theta-Al2O3, H interstitial (H_{i}), M_tot = 0 μ_B at q = +1, M_tot = 1 μ_B at q = 0 by HISS (remark: one charge is never the lowest (negative U); such values missed their lab check) => Franck–Condon energy E_FC in final charge state +1, from the ground-state geometry of initial charge state 0 4.64 eV, S (q = +1, from the q = 0 geometry) 33, effective harmonic phonon energy of the q = +1 potential energy curve in the +1/0 configuration coordinate diagram 147 meV, effective harmonic phonon energy of the q = 0 potential energy curve in the +1/0 configuration coordinate diagram 77 meV, photoluminescence linewidth at 0 K for recombination of a valence-band hole with the defect in charge state 0 1.25 eV
beta-Si3N4 [P63/m], Ge-H pair (Ge_{Si}–H_{i}), total magnetic moment 1 μB for q = -2 and 0 μB for q = -3, metastable configuration at q = -3 by DD-r2SCAN (remark: it has rearranged away from the named sites; one charge is never the lowest (negative U); the pair isn't bound at some charges; such values missed their lab check) => Franck–Condon energy E_FC in final charge state -2, from the ground-state geometry of initial charge state -3 1.14 eV, S (q = -2, from the q = -3 geometry) 25, effective harmonic phonon energy of the q = -2 potential energy curve in the -2/-3 configuration coordinate diagram 40 meV, Franck–Condon energy E_FC in final charge state -3, from the ground-state geometry of initial charge state -2 1.02 eV, S (q = -3, from the q = -2 geometry) 19, effective harmonic phonon energy of the q = -3 potential energy curve in the -2/-3 configuration coordinate diagram 46 meV
InGaZnO4 [P2/m], N-Sn pair (N_{O}–Sn_{In}), with cation ordering, the In site having 6 O at 2.19 Å on average and the O site 1 Ga + 3 In at 2.15 Å on average, spin moment 1 μB at charge +1 and 0 μB at charge 0 by DD-r2SCAN (remark: the pair isn't bound at some charges; such values missed their lab check) => Franck–Condon energy E_FC in final charge state +1, from the ground-state geometry of initial charge state 0 1.08 eV, S (q = +1, from the q = 0 geometry) 33, effective harmonic phonon energy of the q = +1 potential energy curve in the +1/0 configuration coordinate diagram 28 meV, Franck–Condon energy E_FC in final charge state 0, from the ground-state geometry of initial charge state +1 1.20 eV, S (q = 0, from the q = +1 geometry) 34, effective harmonic phonon energy of the q = 0 potential energy curve in the +1/0 configuration coordinate diagram 32 meV
4H-SiC [P63mc], vacancy of Si next to interstitial O, on the quasi-cubic site of Si, net spin 1 μB at charge -1 and 0 μB at charge -2, in a metastable form at charge -1 by HSE06 hybrid DFT (remark: the same atoms are lower as another defect; such values missed their lab check) => Franck–Condon energy E_FC in final charge state -1, from the ground-state geometry of initial charge state -2 0.40 eV, S (q = -1, from the q = -2 geometry) 5.4, effective harmonic phonon energy of the q = -1 potential energy curve in the -1/-2 configuration coordinate diagram 66 meV, Franck–Condon energy E_FC in final charge state -2, from the ground-state geometry of initial charge state -1 0.39 eV, S (q = -2, from the q = -1 geometry) 5.3, effective harmonic phonon energy of the q = -2 potential energy curve in the -1/-2 configuration coordinate diagram 67 meV
monoclinic HfO2, H-O pair (H_{i}–O_{i}), total magnetic moment 1 μB for q = -2 and 0 μB for q = -3, metastable configuration at q = -2 by r2SCAN meta-GGA (remark: one charge is never the lowest (negative U); the pair isn't bound at some charges; such values missed their lab check) => Franck–Condon energy E_FC in final charge state -2, from the ground-state geometry of initial charge state -3 1.36 eV, S (q = -2, from the q = -3 geometry) 35, effective harmonic phonon energy of the q = -2 potential energy curve in the -2/-3 configuration coordinate diagram 34 meV, Franck–Condon energy E_FC in final charge state -3, from the ground-state geometry of initial charge state -2 1.89 eV, S (q = -3, from the q = -2 geometry) 45, effective harmonic phonon energy of the q = -3 potential energy curve in the -2/-3 configuration coordinate diagram 39 meV
HfZrO4 [Pc], Hf-site Ta (Ta_{Hf}), M_tot = 2 μ_B at q = -1, M_tot = 1 μ_B at q = -2 by r2SCAN meta-GGA (remark: one charge is never the lowest (negative U); from an extrapolated curve; such values missed their lab check) => Franck–Condon energy E_FC in final charge state -2, from the ground-state geometry of initial charge state -1 1.37 eV, S (q = -2, from the q = -1 geometry) 54
cubic In2O3, In-site Ag (Ag_{In}), at the In site with 6 O neighbors (average distance 2.19 Å), spin moment 0 μB in the 0 charge state and 1 μB in the -1 charge state by HSE06 hybrid DFT (remark: such values missed their lab check) => Franck–Condon energy E_FC in final charge state 0, from the ground-state geometry of initial charge state -1 0.96 eV, S (q = 0, from the q = -1 geometry) 20, effective harmonic phonon energy of the q = 0 potential energy curve in the 0/-1 configuration coordinate diagram 42 meV, Franck–Condon energy E_FC in final charge state -1, from the ground-state geometry of initial charge state 0 1.08 eV, S (q = -1, from the q = 0 geometry) 25, effective harmonic phonon energy of the q = -1 potential energy curve in the 0/-1 configuration coordinate diagram 39 meV
α-quartz SiO2 [P3221], C-F pair (C_{Si}–F_{O}), total magnetic moment 1 μB for q = 0 and 0 μB for q = -1, metastable configuration at q = -1 by HISS (remark: it has rearranged away from the named sites; such values missed their lab check) => Franck–Condon energy E_FC in final charge state 0, from the ground-state geometry of initial charge state -1 2.05 eV, S (q = 0, from the q = -1 geometry) 39, effective harmonic phonon energy of the q = 0 potential energy curve in the 0/-1 configuration coordinate diagram 47 meV, Franck–Condon energy E_FC in final charge state -1, from the ground-state geometry of initial charge state 0 2.01 eV, S (q = -1, from the q = 0 geometry) 34, effective harmonic phonon energy of the q = -1 potential energy curve in the 0/-1 configuration coordinate diagram 53 meV